Simulation summary

According to PBE0-D3(BJ)//ωB97X-D3(BJ), a ligand-exchange intermediate for Ti(CH3)Cl3(g) + Zn(C2H5)2(g) → Ti(C2H5)Cl3(g) + Zn(C2H5)(CH3)(g) (singlet, whose only reacting bonds are the old Ti-C and the new Ti-C, off the path) (remark: not checked against measurements) has an enthalpy at 298 K relative to the separated reactants of -46.6 kJ/mol. According to r2SCAN+rVV10//rev-vdW-DF2, the reaction SiH4* → SiH3* + H* on Si-terminated Mo3Si(110) precovered with 7.4 Br per nm² (1.35 nm² cell) (remark: the same calculation in rev-vdW-DF2 missed its lab check on clean surfaces' barriers; it binds differently on the clean surface) has an energy of the transition state less that on the clean surface, both relative to the gas of 1.74 eV. At the HSE06+D3(BJ) level, V_O near the a-Al2O3/1L-WSe2 interface (1.7 Å into the amorphous Al2O3 from interface 1, total charge +2, reaction: H in the O vacancy + H on a nearby anion → the vacancy + H2) (remark: one path at one site in one model; may include a change elsewhere in the stack; a higher saddle may be missing; more than one step, with one saddle converged; the reactants have a lower arrangement; not checked against measurements) shows a forward barrier of 1.15 eV. At the HSE06 level, O interstitial near the HfSiO4–Si(001) interface (0.7 Å into the Si from interface 2, the lower (001) face of Si against HfSiO4, bonded to 2 Si at charge 0, Fermi level at the VBM of Si, against O2 molecules) (remark: one site in one model; not checked against measurements) shows a formation energy (charge 0) of -3.63 eV. According to PBEsol on HSE06 geometries, F_O–Al_Hf in hafnium zirconium oxide HfZrO4 [Pc, no. 7] (polar orthorhombic polymorph, (001) planes occupied alternately by hafnium and zirconium, net charge -1, electron spin 1/2, at the oxygen position averaging 2.11 Å from 2 Hf and 1 Zr, symmetry close to C1) has a net spin on all the Al atoms of 0.00 electrons, a net spin on all the F atoms of 0.01 electrons, a net spin on all the Hf atoms of 0.15 electrons, a net spin on all the O atoms of 0.31 electrons and a net spin on all the Zr atoms of 0.54 electrons. According to RPBE, a Ge dangling bond (backed by two Si and one Ge) near the interface of SiO2 on relaxed Si0.25Ge0.75(001) (0.9 Å into the Si0.25Ge0.75 from interface 1, total charge 0, reaction: Ge• + H2O → Ge-OH + H) (remark: one path at one site in one model; the released atom ends up bonded, not free; not checked against measurements) has a forward barrier of 0.93 eV. At the optB86b-vdW on r2SCAN geometries level, lithium diffusion via vacancies in hafnium boride HfB2 [P6/mmm, no. 191] (occupying the Hf lattice site, associated with a missing Hf atom) (remark: the same calculation in r2SCAN missed its lab check; may not be converged with the cell's size) shows an activation energy of diffusion at a fixed vacancy concentration of 5.38 eV. According to optB88-vdW on rev-vdW-DF2 geometries, an ordered monolayer of the phosphonic acid C8H19O3P (R-PO(OH)2 → RPO3* + H2, R = octyl) on bare Ta(110) (5.21 molecules per nm², 2 per cell) (remark: not checked against measurements) has a reaction energy per molecule (from the uncoated surface and the gas, negative if favourable) of -4.52 eV. At the HISS level, Hf on In's site near the interface of amorphous HfO2 on amorphous In2O3 (1.2 Å into the amorphous In2O3 from interface 1, at a site bonded to 5 O, Fermi level at the VBM of amorphous In2O3, against hcp Hf and tetragonal In) (remark: one site in one model; a hybrid's energy for a metal is a doubtful reference; not checked against measurements) shows a formation energy (charge +1) of -8.74 eV. According to rev-vdW-DF2, H absorbed interstitially just under the (111) surface of Mo (H coverage 15.5 atoms/nm² (8 per cell), most weakly bound atom at its most stable subsurface site within 2.15 Å of the surface, the rest staying adsorbed) has a height of H above the clean surface's top atoms of -1.72 Å, a distance from H to the nearest Mo of 1.89 Å, a distance from H to the nearest other H of the layer of 2.94 Å and a Bader charge of H of -0.45 e. At the r2SCAN level, V_Zn–Ga_Zn in wurtzite ZnO (most stable geometry for each charge state) (remark: not checked against measurements) shows a lowest principal value of the elastic dipole (positive if it expands the crystal) (charge -1, Fermi level at the valence band top) of -1.5 eV, a middle principal value of the elastic dipole (positive if it expands the crystal) (charge -1, Fermi level at the valence band top) of -0.6 eV and a highest principal value of the elastic dipole (positive if it expands the crystal) (charge -1, Fermi level at the valence band top) of -0.3 eV. According to LAK ΔSCF on r2SCAN geometries, an O atom (neighbours In at 2.00 Å (which has 4 O), In at 2.08 Å (5 O), In at 2.11 Å (5 O)) in amorphous ternary oxide containing indium and zinc in a mole ratio of 2 to 1 (pristine structure from quench run 7) (remark: not checked against measurements; a learned potential made the glass) has a core-level O 1s binding-energy shift (relative to its element's mean in the defect-free film) of 0.05 eV. According to PBEsol on r2SCAN+rVV10 geometries, a ferroelectric Pca2_1 ZrO2(001) film sandwiched between N-terminated ZrN(111) electrodes under short-circuit conditions (8 cation planes thick, rock-salt ZrN strained to fit the film, single domain, polarization counted from cubic fluorite) (remark: not checked against measurements; the electrode is strained by up to 6.2%; an electrode reconstructed; an interface reacted) has an out-of-plane electric field in the film (negative if it opposes the polarization) of -3.2 MV/cm. According to optB88-vdW//rev-vdW-DF2, the reaction H2O* → OH* + H* on Ir(111) precovered with 1.9 (MeCp) per nm² (1.61 nm² cell) (remark: the same calculation in rev-vdW-DF2 missed its lab check on clean surfaces' barriers) has an activation barrier from the adsorbed reactant of 0.75 eV and a reverse activation barrier from the separately adsorbed products of 0.63 eV. According to RPBE, Rh diffusion in bulk hcp Ru (remark: the same calculation in r2SCAN missed its lab check) has an energy of the substitutional Rh above the most stable state of Rh there of 0.00 eV and an energy of the pair of substitutional Rh and a vacancy on Ru sites above the most stable state of Rh there of 2.59 eV. At the harmonic transition-state theory on rev-vdW-DF2 level, the reaction Si3H8* + I* → SiH3SiH2SiH2* + HI* on Si-terminated NbSi2(10-12) precovered with 5.2 I per nm² (1.53 nm² cell) (remark: this method missed its lab check on clean surfaces' barriers; an adsorbed state may be short-lived; the barrier may be too high, as the path starts above the reactants' lowest state; the surface itself rearranges) shows a log10 of the forward rate constant in s⁻¹ (200 °C, per site at unit coverages) of -7.6, a log10 of the forward rate constant in s⁻¹ (300 °C, per site at unit coverages) of -4.2 and a log10 of the forward rate constant in s⁻¹ (400 °C, per site at unit coverages) of -1.8.